Calculated properties

Task: estimate the HSE06 on r²SCAN geometries result for a Zn atom (bonded to 4 O; 3.48 Å from the defect) at an O vacancy holding two H (charge +2; as one H on metal and a hydroxyl; the missing O was bonded to 3 In and 1 Zn; nearest metals In at 2.0 Å, Zn at 2.1 Å, In at 2.3 Å, In at 2.7 Å and Ga at 3.1 Å) in amorphous oxide with a metal composition of In:Ga:Zn = 4:2:3 (remark: such values missed their lab check; a learned potential made the glass).
Answer: quadrupole coupling C_Q of ⁶⁷Zn 24.8 MHz